crystal	space group	functional	remark	result
NaAgGa2Te4	I-42m	hybrid DFT (HSE06)	-	theoretical band gap 0.89 eV
Mn₂FeGa₃	P4/mmm	TPSS	doubtful	density of states N(E) averaged over approximately EF ± 0.4 eV 0.540 states/eV per atom; spin polarisation near the Fermi level 0.97 %; largest local magnetic moment (spin contribution) 2.618 μ_B
Y2S2Se	Imm2	HSE03	-	theoretical band gap 2.05 eV
Nb₂WRu₄Co	C2/m	RPA@r²SCAN	-	formation energy per atom -0.03 eV atom⁻¹